DFT results

At the r²SCAN level, a neutral O-site vacancy in SrLa₃Cr₂Ru₂O₁₂ (space group P1) (O-rich) shows a formation energy of 4.33 eV.